RbNaZnO2 in C2/m / r²SCAN / ρ_calc 4.347 g/cm³ / mean nearest-neighbor separation 2.199 Å / a-axis lattice constant 12.18 Å / b-axis length 3.520 Å / c-axis length 8.829 Å / conventional unit-cell parameter β 123.8 deg
HgSn3S2Te2 in Cm / GGA-PBEsol / ρ_calc 6.011 g/cm³ / mean nearest-neighbor separation 2.787 Å / a-axis lattice constant 8.160 Å / b-axis length 4.703 Å / c-axis length 12.90 Å / conventional unit-cell parameter β 102.2 deg